Task: estimate the r2SCAN meta-GGA result for orthorhombic VTiB$_{2}$ [Amm2].
Answer: EFG V$_{zz}$ (Ti) 1.26 ×10²¹ V/m², η$_{Q}$(Ti) 0.01, magnitude of e²qQ/h at the Ti site 7.55 MHz, highest pure quadrupole resonance frequency of titanium 1.62 MHz, EFG V$_{zz}$ (V) 1.81 ×10²¹ V/m² and η$_{Q}$(V) 0.10

Q: What does r2SCAN meta-GGA give for orthorhombic RuCo$_{3}$Mn$_{4}$ [Pmmm]?
A: The EFG V$_{zz}$ (Ru) is 3.51 ×10²¹ V/m², the η$_{Q}$(Ru) is 0.47, the magnitude of e²qQ/h at the Ru site is 39.1 MHz and the highest pure quadrupole resonance frequency of ruthenium is 11.3 MHz.

Q: What does r²SCAN+U give for monoclinic Ni$_{3}$Li$_{2}$TeO$_{8}$ [C2/m]?
A: The EFG V$_{zz}$ (Li) is 0.027 ×10²¹ V/m², the η$_{Q}$(Li) is 0.76, the magnitude of e²qQ/h at the Li site is 0.026 MHz, the highest pure quadrupole resonance frequency of lithium is 0.014 MHz, the EFG V$_{zz}$ (Te) is -5.60 ×10²¹ V/m² and the η$_{Q}$(Te) is 0.37.

Q: What does r2SCAN meta-GGA give for orthorhombic NiCo$_{6}$Fe [Amm2]?
A: The calculated density is 9.00 g/cm^3.

Q: What does r2SCAN meta-GGA give for ScCoPt2 [P4/mmm]?
A: The Sc 3d partial density of states at the Fermi level per eV per Sc atom is 0.19, the Co 3d partial density of states at the Fermi level per eV per Co atom is 0.45 and the Pt 5d partial density of states at the Fermi level per eV per Pt atom is 0.18.

Q: What does r²SCAN+rVV10 give for rhombohedral AuAg$_{4}$Br$_{5}$ [R3m]?
A: The d$_{NN}$(Au–Br) is 2.60 angstrom and the d$_{NN}$(Ag–Br) is 2.65 angstrom.

Q: What does r²SCAN+rVV10 give for monoclinic HfKRbS$_{3}$ [C2/c]?
A: The magnitude of e²qQ/h at the K site is 2.27 MHz, the highest pure quadrupole resonance frequency of potassium is 1.22 MHz, the EFG V$_{zz}$ (Hf) is -11.5 ×10²¹ V/m², the η$_{Q}$(Hf) is 0.82, the magnitude of e²qQ/h at the Hf site is 937 MHz and the highest pure quadrupole resonance frequency of hafnium is 186 MHz.

Task: estimate the r²SCAN+rVV10 result for triclinic C$_{16}$H$_{10}$N$_{2}$OS [P$\bar{1}$].
Answer: stiffness matrix element C$_{11}$ 22.8 GPa, stiffness matrix element C$_{12}$ 9.8 GPa, stiffness matrix element C$_{13}$ 11.9 GPa, stiffness matrix element C$_{22}$ 19.5 GPa, stiffness matrix element C$_{23}$ 9.3 GPa and stiffness matrix element C$_{33}$ 16.1 GPa